Compound	Space group	System	Method	Result
orthorhombic VYB4	#55	(041) slab	r²SCAN+rVV10	vacuum work function 3.98 eV
orthorhombic Ti2Si3	#69	(012) slab	r2SCAN	vacuum work function 4.33 eV
triclinic Ga2Fe3Tc4	#2	(001) slab	r2SCAN	specific surface energy 2.29 J m⁻²
cubic calcium dodecaboride (CaB12)	#225	-	r2SCAN	average volume per atom 8.1 Å3/atom